DFT results

With DFT (PBEsol), we obtain for a (1 1 2)-oriented CCrMnTi surface (P4/nmm, #129) a γ_surf of 2.9 J/m².
Calculations on K5In7 (P4/mmm) with r2SCAN meta-GGA yield a shear modulus G of 6 GPa and a tensile modulus of 16 GPa.
With r2SCAN meta-GGA, we obtain for Cu₄HfO₄ (P4/mmm, #123) a mass density of 7.66 g/cc, a decomposition energy (negative if stable) of 254 meV per atom, an E_coh of 5.06 eV/atom and a total DOS at the Fermi energy of 0.16 per eV per atom.
With r2SCAN+rVV10, we obtain for N₂PbPm₃TlYb₃ (R3̄m, #166) a cell volume per atom of 23 Å^3/atom.
Calculations on Ga₂O₅Si (P321, #150) with r2SCAN meta-GGA yield a magnetization M of 0.0 Bohr magnetons per atom.
With r2SCAN meta-GGA, we obtain for TiMnCo4Ge2 (I41/amd) a formation energy from the elements of -0.4 eV/atom.
With r2SCAN meta-GGA, we obtain for Ba₂F₆Yb (Cmce, #64) a mass density of 5.78 g/cc, a decomposition energy (negative if stable) of 69 meV per atom and an E_coh of 5.33 eV/atom.
With r2SCAN+rVV10, we obtain for BiAs (R-3m) a formation energy from the elements of 0.0 eV/atom.
With HSE06 hybrid DFT, we obtain for Cr₂O₆Si (P4₂/mnm, #136) a cell volume per atom of 9 Å^3/atom.
With r2SCAN meta-GGA, we obtain for AuGaZrO4 (C2/c) a cell volume per atom of 13 Å^3/atom.
With r2SCAN+U+rVV10, we obtain for FeO₆SnTi (P3̄1c, #163) a cell volume per atom of 11 Å^3/atom.
Calculations on ZnFeAuSe3 (P222) with r2SCAN+rVV10 yield a cell volume per atom of 23 Å^3/atom.
Calculations on RhTiS3 (P1) with r2SCAN+rVV10 yield a cell volume per atom of 17 Å^3/atom.
With r2SCAN+rVV10, we obtain for KTlHg2Te4 (I-42m) a formation energy from the elements of -0.3 eV/atom.
With r2SCAN meta-GGA, we obtain for a (112̄6)-oriented AlMn₃Th₂ surface (R3̄m, #166) a γ_surf of 1.5 J/m².
With r2SCAN+rVV10, we obtain for Mn₃MoNbP₅ (Pmn2₁, #31) a mass density of 5.98 g/cc, a decomposition energy (negative if stable) of 17 meV per atom, an E_coh of 4.80 eV/atom and a total DOS at the Fermi energy of 0.45 per eV per atom.
Calculations on AlCoMnNi (Pmmm, #47) with r2SCAN meta-GGA yield a shear modulus G of 107 GPa and a tensile modulus of 266 GPa.
With r2SCAN meta-GGA, we obtain for a (1 1 0)-oriented half-Heusler MgNiSb surface (spin polarization neglected) a γ_surf of 1.1 J/m².
With HSE06 hybrid DFT, we obtain for BaF₅Ru (P2₁/c, #14) a computed minimum direct band gap of 2.73 eV.
With r2SCAN meta-GGA, we obtain for a (1 0 0)-oriented Ce₂Se₄Sr surface (I4̄2d, #122) a γ_surf of 0.7 J/m².
Calculations on Fe₂GaRu₃ (P4/mmm, #123) with r2SCAN meta-GGA yield a maximum local magnetic moment of 3.13 Bohr magnetons, a volume magnetization μ0M of 0.00 T, a Fermi-level spin polarization magnitude of 0.00 % and a ferromagnetic stabilization energy relative to the lowest competing magnetic order of -13 meV per magnetic atom.
Calculations on Mg₄Ni₂O₈Si (I4/mmm, #139) with r2SCAN+U yield a maximum altermagnetic spin splitting of 0.63 eV, an average altermagnetic spin splitting of 0.081 eV and an energy by which the lowest altermagnetic ordering is favored over its best non-AM competitor of 26.3 meV per magnetic atom.
Calculations on AcGe₃V (P6₃/mmc, #194) with DFT (PBEsol) yield a formation energy from the elements of -0.6 eV/atom.
With r2SCAN+U, we obtain for CsFeO₄ (I4₁/a, #88) a formation energy from the elements of -1.0 eV/atom.